Task: estimate the BEEF-vdW result for manganese nitride (Mn8N) (Fm-3m, cubic) (remark: doubtful).
Answer: magnetic moment per atom 0.1 μB per atom

Q: What does N12 give for the (110) facet of scandium chromium fluoride (Sc2CrF8) (C2/m, monoclinic) (10.2 Å thick film)?
A: The ionization potential (IP) is 5.5 eV.

Task: estimate the r²SCAN result for the (110) facet of Ta-Nb-Ru compound Ta2NbRu (Fm-3m, cubic) (6.8 Å thick film).
Answer: γ_surf 2.8 J/m2

Q: What does HSE06 give for Ti at the Rh position (TiRh) in actinium rhodium hydride (AcRhH6) (R-3m, rhombohedral) (1 of 4 replaced) (remark: doubtful)?
A: The calculated largest eigenvalue gap in the neighborhood of the Fermi level is 1.780 eV.

Q: What does LDA give for an isolated sheet of vanadium tin selenide (VSn2Se6) (C2/m, monoclinic) (layer count 1)?
A: The magnetic moment per atom is 0.1 μB per atom.

Task: estimate the HSE06 result for S at the O position (SO) (site 1 of 3) in strontium zinc oxide (Sr2ZnO3) (Pnma, orthorhombic) (1 of 24 replaced).
Answer: calculated largest eigenvalue gap in the neighborhood of the Fermi level 4.181 eV and calculated E_gap (HOMO-LUMO) 4.181 eV

Q: What does r²SCAN+rVV10 give for the (010) facet of Sc-Ni-Cu compound Sc3NiCu2 (Cmmm, orthorhombic) (6.7 Å thick film)?
A: The γ_surf is 1.6 J/m2.

Q: What does HSE03 give for the (110) facet of cesium rhodium nickel sulfide (Cs2Rh2NiS4) (Fmmm, orthorhombic) (5.1 Å thick film)?
A: The magnetic moment per atom is 0.2 μB per atom.